First-principles data

HSE06 on r²SCAN+rVV10 geometries run on ZrO2 with the monoclinic P21/c structure and 6.25% cationic substitution by Sn, zero pressure, one Zr30Sn2O64 SQS (remark: not checked against measurements) finished: energy relative to the polar orthorhombic Pca2_1 phase = -57.7 meV per formula unit
DFT (PBEsol) run on nonpolar orthorhombic Pbcn HfO2 co-doped with 3.12 cat.% La and 3.12 cat.% Al and charge-compensated by vacancies on 1.56% of the oxygen sites, zero pressure, one Hf30LaAlO63 SQS (remark: not checked against measurements) finished: energy relative to the polar orthorhombic Pca2_1 phase = 62.7 meV per formula unit
r²SCAN+rVV10 run on antipolar orthorhombic (Pbca) Hf0.25Zr0.75O2, stress-free, one quasi-random Zr24Hf8O64 cell (remark: not checked against measurements) finished: energy relative to the polar orthorhombic Pca2_1 phase = -15.3 meV per formula unit
r2SCAN meta-GGA run on antipolar orthorhombic Pbca HfO2 with 1.56% uncompensated O vacancies on the O sites, σ = 0, Hf32O63 supercell (remark: not checked against measurements) finished: energy relative to the polar orthorhombic Pca2_1 phase = -16.4 meV per formula unit
DFT-LDA run on tetragonal P42/nmc Hf0.5Zr0.5O2 with Ti substituting 9.38% of the cations, zero pressure, one Zr15Hf14Ti3O64 SQS (remark: the same calculation in r2SCAN+rVV10 missed its lab check) finished: energy relative to the polar orthorhombic Pca2_1 phase = 26.2 meV per formula unit
r2SCAN meta-GGA run on monoclinic P21/c phase of ZrO2 with 12.5% of its cations replaced by germanium atoms grouped on neighbouring sites, σ = 0, Zr28Ge4O64 supercell (remark: not checked against measurements; the monoclinic phase is strongly distorted) finished: energy relative to the polar orthorhombic Pca2_1 phase = -18.6 meV per formula unit
r²SCAN+rVV10 run on O-deficient, Zn-doped monoclinic Hf0.5Zr0.5O2 (P21/c), 9.38% of cation sites holding Zn and 4.69% of O sites empty for charge neutrality, zero pressure, one Zr15Hf14Zn3O61 SQS (remark: not checked against measurements) finished: energy relative to the polar orthorhombic Pca2_1 phase = -30.7 meV per formula unit
DFT (PBEsol) run on tetragonal (P42/nmc) ZrO2 with Y on 12.5% of the cation sites and compensating vacancies on 3.12% of the O sites, with the dopants filling adjacent cation planes in turn, normal to the polar phase's a axis, stress-free, Zr28Y4O62 cell (remark: the same calculation in r2SCAN+rVV10 missed its lab check; the polar phase is strongly distorted) finished: energy relative to the polar orthorhombic Pca2_1 phase = -37.5 meV per formula unit